[optB88-vdW//rev-vdW-DF2] decomposition of adsorbed Al(CH3CH(CH2)CH3)2F to adsorbed Al(CH3CH(CH2)CH3)2 and adsorbed F on RhAl(110) terminated by both Al and Rh (remark: this method puts whole depositions too far uphill): reaction energy E_rxn, non-interacting separate adsorbates = 0.61 eV
[optB88-vdW//rev-vdW-DF2] reaction Rh(acac)* → Rh(CH3C(O)CHC(CH2)O)* + H* on Rh(111), acac: acetylacetonate (remark: this method puts whole depositions too far uphill): reaction energy E_rxn, non-interacting separate adsorbates = -0.42 eV
[r2SCAN+rVV10//rev-vdW-DF2] the reaction cyclo[C(C(CH2)2)CHCHC(CH3)CHCH]* + O* → cyclo[C(C(CH2)2)CCHC(CH3)CHCH]* + OH* on Ru(10-15) (remark: not checked against measurements): reaction energy E_rxn, non-interacting separate adsorbates = 0.16 eV
[ωB97M-V//r2SCAN+rVV10 with a CCSD(T) cluster correction] Ge(001)-(2×1):H, reaction SiHSiH3(g) + H* → SiH2(SiH3)* (insertion in a surface bond) at a surface Sn atom next to Ge, 2.56 nm² cell (remark: not checked against measurements; a structure isn't fully relaxed): reaction energy ΔE, separated reactants → product = -3.06 eV
[RPBE//rev-vdW-DF2] elementary step TaNBr* → TaBr* + N* over the nitrogen-terminated (10-11) facet of ε-phase TaN (remark: this method puts whole depositions too far uphill): reaction energy E_rxn, non-interacting separate adsorbates = 0.86 eV
[RPBE//r2SCAN+rVV10] β-Si3N4(0001) passivated by 6.0 NH2 and 6.0 NH per nm², etch step (*N)2(*NH)SiF + ClF3(g) → (*N)2SiF2 + *NH(ClF2) (ClF3 breaking the Si-N back bond (to *NH)), 1.50 nm² cell (remark: not checked against measurements; other bonds change too): E_rxn at the lowest-energy site found, separated reactants → product = 3.37 eV
[RPBE//rev-vdW-DF2] CH2CHCO + O → CHCHCO + OH reaction with all species adsorbed on Co(0001) (remark: not checked against measurements): reaction energy E_rxn, non-interacting separate adsorbates = 0.18 eV
[RPBE//rev-vdW-DF2] the reaction Ti(NH)F2* → Ti(HF)NF* on N/Ti-terminated TiN(100) (remark: this method puts whole depositions too far uphill): reaction energy E_rxn, non-interacting separate adsorbates = 2.63 eV
[rev-vdW-DF2] the reaction SiH3N(C(CH3)(NCH3))(CH3)* → SiH2N(C(CH3)(NCH3))(CH3)* + H* on Si-terminated CoSi2(111) (remark: not checked against measurements): reaction energy E_rxn, non-interacting separate adsorbates = -1.58 eV
[rev-vdW-DF2] CCCC(a) → 2 C2(a) over Mo(321) (remark: not checked against measurements): reaction energy E_rxn, non-interacting separate adsorbates = -1.00 eV
[r2SCAN+rVV10] otherwise clean Ge(001)-2×1, reaction H* + H* → H2(g) (recombinative desorption) at the two atoms of one dimer (Ge-H and Si-H), 2.56 nm² cell (remark: not checked against measurements; other bonds change too; the surface rearranged as it relaxed): reaction energy to the separated products = 1.58 eV, energy change of reaction up to the adsorbed products = 1.52 eV, desorption energy of the gas-phase product = 0.05 eV
[r2SCAN+rVV10//rev-vdW-DF2] SiIOH* → OH* + SiI* step on ruthenium/silicon-terminated CsCl-type RuSi(110) (remark: not checked against measurements): reaction energy E_rxn, non-interacting separate adsorbates = 0.79 eV
[rev-vdW-DF2//r2SCAN+rVV10] hydroxylated ZrO2(-111) in the monoclinic phase, with 4.5 bridging OH/nm², reaction O-H* + RuCpEt(CO)2 → O-Ru(C5H5)(CO)2* + C2H6 (RuCpEt(CO)2 = dicarbonyl(cyclopentadienyl)(ethyl)ruthenium), 1.33 nm² cell (remark: not checked against measurements): E(adsorbed products) − E(separated reactants) = -0.88 eV, reaction energy from the separated reactants to the separated products = -0.64 eV, E_des of the gaseous product = 0.25 eV
[RPBE//rev-vdW-DF2] CpTiCl3* + AlI2* → CpTiCl2* + AlClI2* on the Al-terminated γ-TiAl(110) surface (remark: this method puts whole depositions too far uphill; may include the slab's own magnetism): reaction energy E_rxn, non-interacting separate adsorbates = -0.40 eV
[rev-vdW-DF2] loss of one Cl atom from adsorbed AlCl2 to the surface, forming AlCl* and Cl*, on Al-terminated Al3Ti(110) (remark: this method puts whole depositions too far uphill): reaction energy E_rxn, non-interacting separate adsorbates = 0.34 eV
[optB88-vdW//rev-vdW-DF2] surface dissociation step HfCl4* + * → HfCl3* + Cl* on Hf/N-terminated HfN(100) (remark: this method puts whole depositions too far uphill; the program warned about an electronic state): reaction energy E_rxn, non-interacting separate adsorbates = 0.76 eV
[RPBE//rev-vdW-DF2] surface reaction WO3_ads → WO2_ads + O_ads on single-crystal W(110) (remark: this method puts whole depositions too far uphill): reaction energy E_rxn, non-interacting separate adsorbates = -0.82 eV
[RPBE//r2SCAN+rVV10] a-SiO2 (1.4 free OH nm⁻²), etch step (*O)3Si(OH) + HF(g) + HF(g) → (*O)2SiF(OH) + *OH + HF(g) (HF breaking the Si-O back bond, with a second HF as the proton's relay), at the Si that starts bonded to O at 1.62, O at 1.63, O at 1.65 and O at 1.66 Å, whose 1.66 Å bond breaks, 1.45 nm² cell (remark: not checked against measurements; one patch of a glass that a learned potential made; one site of one small amorphous model; the surface is metastable, as it has a lower form): reaction energy from separated reactants to separated products = -1.40 eV, energy change on forming the adsorbed products from the separated reactants = -1.60 eV, desorption energy E_des of the volatile product = 0.20 eV
[RPBE//rev-vdW-DF2] surface reaction CH2C(O)CHCHCHCH_ads → CHCHCHCHC(CH)O_ads + H_ads on single-crystal Ir(211) (remark: not checked against measurements): reaction energy E_rxn, non-interacting separate adsorbates = -0.13 eV
[r2SCAN+rVV10//rev-vdW-DF2] loss of one H atom from adsorbed CH2CHNH2 to the surface, forming CHCHNH2* and H*, on Si-terminated NiSi2(111) (remark: not checked against measurements): reaction energy E_rxn, non-interacting separate adsorbates = 0.02 eV
[rev-vdW-DF2] CHCHCHCCH* → CHCHCCH* + CH* reaction on silicon-terminated IrSi(011) (axes b < a < c) (remark: not checked against measurements): reaction energy E_rxn, non-interacting separate adsorbates = 0.68 eV
[rev-vdW-DF2//r2SCAN+rVV10] bare Ge(100) slab with buckled Ge–Ge dimers in p(2×2) periodicity, reaction Ge2H6 → GeH3* + GeH3*, 1.28 nm² cell (remark: not checked against measurements; other bonds change too): E(adsorbed products) − E(separated reactants) = -0.34 eV
[r2SCAN+rVV10//rev-vdW-DF2] surface decomposition of SiBrI3* to SiI3* + Br* on the Si termination of tetragonal-phase WSi2(112) (remark: not checked against measurements; an adsorbate has partly split): reaction energy E_rxn, non-interacting separate adsorbates = -0.56 eV
[rev-vdW-DF2] the reaction SiH4* + I* → SiH3* + HI* on Cu(111) (remark: not checked against measurements): reaction energy E_rxn, non-interacting separate adsorbates = 1.14 eV